Computed values

Q: What does HISS give for the (11-20) surface of hexagonal Ni<sub>3</sub>C (nickel carbide) (P6<sub>3</sub>22, no. 182) (6.8 Å film)?
A: The calculated electronic band gap is 0.00 eV.

Q: What does PBEsol give for Cr substituting for Ge in chalcopyrite ZnGeAs2 (I-42d) (1 in 8)?
A: The total magnetization of the cell is 2 Bohr magnetons and the largest local magnetic moment (spin contribution) is 2.165 Bohr magnetons.

Task: estimate the LDA result for nickel replacing zinc (Ni<sub>Zn</sub>) in hexagonal ZnC (P6<sub>3</sub>/mmc, no. 194) (6.25% Ni).
Answer: near-Fermi-level density of states (DOS, window half-width ≈ 0.4 eV) 0.176 states/eV per atom

Task: estimate the HISS result for the (110) tetragonal Ta<sub>5</sub>Mn<sub>4</sub>Fe surface (P4/mmm, no. 123) (6.4 Å film) (remark: doubtful: it includes the strain energy of another functional's geometry).
Answer: surface energy per unit area 2.46 J/m2

Q: What does r²SCAN give for the (001) monoclinic IrNiO<sub>4</sub> surface (P2/c, no. 13) (10.0 Å film)?
A: The avg. NN distance r<sub>NN</sub> is 1.879 angstrom, the slab thickness between the outermost nuclei is 9.118 angstrom and the separation of the closest pair of atoms is 1.808 angstrom.

Q: What does HSE06 give for orthorhombic Ca<sub>2</sub>SnSe<sub>4</sub> (Pbam, no. 55)?
A: The heat of formation is -1.38 eV atom⁻¹.

Q: What does SG4 give for a neutral silver-on-scandium antisite (Ag<sub>Sc</sub>) (14-fold site) in rhombohedral Sc<sub>4</sub>Pd<sub>2</sub>AgGa (R-3m, no. 166) (32-atom cell)?
A: The near-Fermi-level density of states (DOS, window half-width ≈ 0.4 eV) is 0.698 states/eV per atom.

Q: What does PBEsol+SOC give for PtNi3 (I4/mmm)?
A: The near-Fermi-level density of states (DOS, window half-width ≈ 0.2 eV) is 1.631 states/eV per atom, the largest local magnetic moment (spin contribution) is 0.677 Bohr magnetons and the largest single-atom μ<sub>orb</sub> (magnitude) is 0.102 Bohr magnetons.